First-principles data

Q: What does HSE give for W replacing Hf (W$_{\mathrm{Hf}}$) in ferroelectric orthorhombic HfO$_{2}$ (charge -3, spin 1/2, about C1 symmetry, nucleus: O with 3 Hf at 2.03 to 2.15 Å, 3.11 Å from the atom with the most spin) (remark: the electron may be partly the host's own)?
A: The principal ¹⁷O hyperfine value (smallest in size) is -10.7 MHz, the principal ¹⁷O hyperfine value (middle in size) is -10.8 MHz, the principal ¹⁷O hyperfine value (largest in size) is -20.7 MHz and the core-polarization part of the isotropic ¹⁷O hyperfine coupling is 2.39 MHz.

Task: estimate the HSE result for the Hf–H complex (Hf$_{\mathrm{Al}}$–H$_{\mathrm{i}}$) in theta-Al$_{2}$O$_{3}$ (charge +1, spin 1/2, on the Al site with 6 O at a mean 1.93 Å, about Cs symmetry, nucleus: O with 1 H at 1.09 Å and 3 Al at 1.83 to 2.01 Å, 1.09 Å from the atom with the most spin) (remark: this charge is never the stable one).
Answer: principal ¹⁷O hyperfine value (smallest in size) -145 MHz, principal ¹⁷O hyperfine value (middle in size) -145 MHz, principal ¹⁷O hyperfine value (largest in size) -207 MHz and core-polarization part of the isotropic ¹⁷O hyperfine coupling 15.0 MHz

Q: What does HSE give for Se replacing O (Se$_{\mathrm{O}}$) in monoclinic ZrO$_{2}$ (charge +1, spin 1/2, on the O site with 3 Zr at a mean 2.09 Å, about C1 symmetry, nucleus: O with 4 Zr at 2.18 to 2.28 Å, 2.85 Å from the atom with the most spin) (remark: this charge is never the stable one)?
A: The principal ¹⁷O hyperfine value (smallest in size) is -15.8 MHz, the principal ¹⁷O hyperfine value (middle in size) is -15.9 MHz, the principal ¹⁷O hyperfine value (largest in size) is -42.2 MHz and the core-polarization part of the isotropic ¹⁷O hyperfine coupling is 7.18 MHz.

Task: estimate the HSE result for the Zr–Cu complex (Zr$_{\mathrm{Si}}$–Cu$_{\mathrm{i}}$) in quartz (SiO$_{2}$) in P3$_{2}$21, #154 (charge +2, spin 1/2, about C1 symmetry, nucleus: O with 2 Si at 1.62 to 1.65 Å, 2.62 Å from the atom with the most spin).
Answer: principal ¹⁷O hyperfine value (smallest in size) -7.07 MHz, principal ¹⁷O hyperfine value (middle in size) -7.18 MHz, principal ¹⁷O hyperfine value (largest in size) -14.5 MHz and core-polarization part of the isotropic ¹⁷O hyperfine coupling 1.54 MHz